{"formula": "Al2W3Zr3C4", "sg": "P-3m1, No. 164", "case": "Hf-on-W substitution (6-fold site), 1 in every 12 substituted", "xc": "r2SCAN", "remark": "doubtful", "energy of substitution [eV]": -2.40}
{"formula": "TaSi2", "sg": "P3112, No. 151", "case": "Ga-on-Ta substitution, 1 in every 9 substituted", "xc": "r2SCAN", "energy of substitution [eV]": 4.34}
{"formula": "Bi2Ca2O7", "sg": "Imma, No. 74", "case": "Zr-on-Bi substitution (site 1 of 2), 1 in every 8 substituted", "xc": "r2SCAN+D3(BJ)", "energy of substitution [eV]": -6.02}
{"formula": "infinite-layer CuCaO2", "case": "Nb-on-Ca substitution, 1 in every 8 substituted", "xc": "r2SCAN", "remark": "doubtful", "energy of substitution [eV]": 0.65}
{"formula": "ScY2As2", "sg": "P4/mbm, No. 127", "case": "Sb-on-As substitution, 1 in every 12 substituted", "xc": "SevenNet-0 (machine-learned potential)", "energy of substitution [eV]": 0.73}
{"formula": "Al2CuRu", "sg": "Fm-3m, No. 225", "case": "Cd-on-Al substitution, 1 in every 16 substituted", "xc": "PET-MAD-S 1.6 (machine-learned potential)", "energy of substitution [eV]": 1.76}
{"formula": "Sr4MgZn3", "sg": "Pmm2", "case": "Y substituting for Sr (next to 2 Mg and 5 Zn), 1 in 16", "xc": "r2SCAN", "energy of substitution [eV]": 0.32}
{"formula": "eta2-CuAl", "case": "In-on-Cu substitution (site 3 of 3), 1 in every 15 substituted", "xc": "PBEsol", "energy of substitution [eV]": 2.19}
{"formula": "La3Sb", "sg": "Pm-3m", "case": "Ga substituting for Sb, 1 in 8", "xc": "SG4", "remark": "doubtful: it includes the strain energy of another functional's geometry", "energy of substitution [eV]": 1.65}
{"formula": "Mo5Hf5Ge6", "sg": "P321, No. 150", "case": "Al-on-Ge substitution (next to 2 Ge, 5 Hf and 4 Mo), 1 in every 12 substituted", "xc": "SG4", "remark": "doubtful: it includes the strain energy of another functional's geometry", "energy of substitution [eV]": 0.75}
{"formula": "Al2CoS4", "sg": "I41/amd, No. 141", "case": "Ge-on-Al substitution, 1 in every 8 substituted", "xc": "GAM", "remark": "not the ground state", "energy of substitution [eV]": 1.11}
{"formula": "rhombohedral Bi2Te3", "case": "Ta-on-Bi substitution, 1 in every 14 substituted", "xc": "PET-OMat-S (machine-learned potential)", "remark": "doubtful: it includes the strain energy of another functional's geometry", "energy of substitution [eV]": 0.71}